MnScO3 (Pnma, orthorhombic) / r²SCAN+U / spin polarisation of the current along its most favourable direction 0.0 % / maximum altermagnetic splitting ΔE_max 0.00 eV / average altermagnetic spin splitting 0.000 eV / stabilization energy of the best altermagnetic state over the best non-altermagnetic state -2.7 meV per magnetic atom